We ran PBEsol on ordered Mo0.5W0.5Co2 in F-43m, no. 216 and found that its ΔEf is 0.0 eV/atom. We ran PBEsol on CdZnW2O8 in P2, no. 3 (-1% (001) biaxial strain) (remark: doubtful) and found that its electron effective mass is 2.20 m0. When BaCdAsF in P4/nmm, no. 129 is calculated with PBEsol, the lowest ω_opt(Γ) (< 0 if imaginary) is 58.53 cm-1. When ε-In2S3 ((11-20) plane strained biaxially by +3%, remaining dimensions unchanged) is calculated with PBEsol, the average of the two in-plane principal stresses (tension taken as positive) is 4.499 GPa. We ran PET-OMat-S (machine-learned potential) on ZrTiCr2Fe2 in Amm2, no. 38 (-3% (010) biaxial strain) and found that its strain energy Es is 19.39 meV/atom and its average of the two in-plane principal stresses (tension taken as positive) is -8.168 GPa. As measured, Ir (Fm-3m) has a shear modulus of 210 GPa (fcc), a Young's modulus of 524 GPa (fcc), a C11 of 580 GPa (single crystal, 300 K) and a C12 of 242 GPa (fcc, 298 K). When fcc Ir in Fm-3m, no. 225 is calculated with LDA, the density of states within about 0.2 eV of the Fermi energy is 0.882 states/eV per atom, the Fermi-surface average of vF is 8.156 10⁵ m/s, the polycrystalline shear modulus in the Voigt-Reuss-Hill approximation is 249.9 GPa, the E_VRH is 622.0 GPa, the C11 is 669.6 GPa and the C12 is 274.4 GPa. When NiSi (B31 (MnP type), Pnma) is measured, the density is 5.86 g/cm³. When B20 NiSi in P213 is calculated with PBEsol, the volumetric mass density is 6.456 g/cm^3, the average nearest-neighbour interatomic distance is 2.342 Å, the cell parameter a is 4.469 Å and the average nearest-neighbor distance at the 13-coordinate Ni site is 2.560 Å. We ran vdW-DF-cx on ordered Ta0.5Nb0.5N in P-6m2, no. 187 ([1-100]–[0001] shear strain: +1.8%) and found that its density of states within about 0.2 eV of the Fermi energy is 0.193 states/eV per atom, its Fermi-surface average of vF is 4.393 10⁵ m/s, its strain energy Es is 2.316 meV/atom and its stress in shear is 3.916 GPa. We ran PBE on ordered Hf0.5Zr0.5O2 in P-4m2, no. 115 (-0.75% (001) biaxial strain) and found that its cell volume per atom is 11 Å^3/atom. We ran PBEsol on Na2TaNbO6 in Pmm2 (remark: doubtful) and found that its harmonic mean of the directional hole effective masses is 1.605 m0. We ran RPBE on PbCaSn2O6 in P4/mmm, no. 123 (at 8 GPa) and found that its calculated smallest direct gap is 3.014 eV. When cubic antiperovskite Ca3SnO (under uniaxial strain of +2.25% in the [001] direction) is calculated with PBE, the lowest ω_opt(Γ) (< 0 if imaginary) is 97.65 cm-1. We ran PBEsol on ordered AlP0.25As0.75 in Pmm2, no. 25 (+3% (001) biaxial strain) and found that its cell volume per atom is 23 Å^3/atom. We ran rev-vdW-DF2 on Ge2BiScS5 in P3m1, no. 156 (using the Ge2BiGaS5 cell parameters) and found that its average nearest-neighbour interatomic distance is 2.629 Å and its average nearest-neighbor distance at the 6-coordinate Sc site is 2.613 Å. We ran AM05 on ordered W0.5Mo0.5Sb in P-6m2, no. 187 and found that its density of states within about 0.2 eV of the Fermi energy is 0.529 states/eV per atom and its Fermi-surface average of vF is 4.893 10⁵ m/s. We ran PET-OMAD-S (machine-learned potential) on Ag3Hg3Sn2 in Pmm2, no. 25 and found that its bulk modulus B0 is 57 GPa. We ran SevenNet-0 (machine-learned potential) on HfSi3C4 in P3m1, no. 156 and found that its bulk modulus B0 is 206 GPa. We ran PET-MAD-S 1.6 (machine-learned potential) on YScN2 in P4/mmm and found that its bulk modulus B0 is 162 GPa. When GeSi2C3 in P63mc, no. 186 is calculated with r²SCAN, the volumetric mass density is 4.205 g/cm^3, the average nearest-neighbour interatomic distance is 1.897 Å, the cell parameter a is 3.127 Å, the unit cell dimension c is 15.38 Å and the average nearest-neighbor distance at the 4-coordinate Ge site is 1.950 Å. When Hf4TiCN4 in R3m, no. 160 ((0001) plane strained biaxially by -4.5%, remaining dimensions unchanged) is calculated with PBE, the calculated Eg is 0.0 eV. We ran vdW-DF-cx on TaWVP3 in Cm and found that its density of states within about 0.2 eV of the Fermi energy is 0.429 states/eV per atom. We ran HSE06@PBE on ordered In0.125Al0.875N in P4/mmm, no. 123 (+1% (001) biaxial strain) and found that its calculated Eg is 3.7 eV. We ran MACE-MPA-0 (machine-learned potential) on ordered Sn0.4Si0.1Ge0.5 in R3m, no. 160 and found that its ΔEf is 0.1 eV/atom. When half-Heusler MgCuSb is calculated with r²SCAN, the density of states within about 0.2 eV of the Fermi energy is 0.100 states/eV per atom. When L10 PtNi in P4/mmm is calculated with MEAM (force field), the cell volume per atom is 13 Å^3/atom. When ordered Si0.5Sn0.5 in Imm2, no. 44 is calculated with PBEsol, the cell parameter a is 4.195 Å, the length of lattice vector b is 4.247 Å, the unit cell dimension c is 18.00 Å, the volumetric mass density is 4.561 g/cm^3, the average nearest-neighbour interatomic distance is 2.536 Å and the shortest Sn nearest-neighbour distance is 2.584 Å. We ran GW (G0W0 from PBE) on MgPbO2 in P4/nmm, no. 129 (under uniaxial strain of +0.8% in the [001] direction) and found that its calculated Eg is 2.8 eV. We ran LDA on ZrTiO4 in P21 (+1.5% uniaxial strain along [010]) (remark: doubtful) and found that its harmonic mean of the directional hole effective masses is 1.433 m0. When Sc2Nb2AuCu in Cm (-1.5% biaxial strain in the (001) plane) is calculated with PBEsol, the longest Au bond length in the first coordination shell is 3.119 Å. When SrFe2P4O14 in P-1 is calculated with rSCAN (remark: not the ground state; doubtful), the electron effective mass is 7.95 m0. We ran MACE-MPA-0 (machine-learned potential) on MgZn3O4 in P3m1 and found that its ΔEf is -1.9 eV/atom. We ran PBE on Si in I4/mmm, no. 139 and found that its density of states within about 0.2 eV of the Fermi energy is 0.400 states/eV per atom, its Fermi-surface average of vF is 17.58 10⁵ m/s and its total energy relative to the beta-tin structure is 191.4 meV/atom.